Simulation summary

Compound; Symmetry; Method; Real part of the dielectric function at 633 nm; Imaginary permittivity ε″ at 633 nm
ZrCl3; P63/mcm; r2SCAN+rVV10; 1.9; 0.13
BaAgAs; #187; r2SCAN+rVV10; 20; 9.4
YPd4CuAl2; R-3m; r²SCAN; -9.2; 10
Ir3Zn5; #65; r²SCAN; -0.68; 20
CsCl-type TiTc; -; r²SCAN; 7.6; 17
Ca3In12Sn; #123; r²SCAN; -31; 15
Ca2PtAuAl4; #38; r²SCAN; 0.45; 14
Ca3Ir2Si4; #12; r²SCAN; 4.2; 14
YHf2P3; #71; r²SCAN; 2.3; 6.3
MgRu2Ge; #63; r²SCAN; -3.1; 20
Ni4GeP; #62; r²SCAN; -1.7; 22
Sc6Ru5In; #71; r²SCAN; -1.0; 15
Rh2PdIn4; #139; r²SCAN; 1.0; 8.2
Sr2Ag4Al3; #69; r²SCAN; -6.9; 15
Ta5Nb6Au; #71; r²SCAN; -8.2; 24
ScRh2P2; #139; r²SCAN; 0.22; 18
Mg2Rh5GaB2; #127; r²SCAN; 2.1; 16
Sr2Ag5In5; #47; r²SCAN; -8.3; 20
WC-type NbN; P-6m2; r²SCAN; 19; 11
BaRh2GaAs; I4mm; r²SCAN; -0.88; 16
YNiCu3; #63; r²SCAN; -5.4; 17
HfZrNi; #8; r²SCAN; -2.8; 25
SrPdAl; P4/nmm; r²SCAN; -11; 14
RuIr5Ga4; #123; r²SCAN; -7.1; 20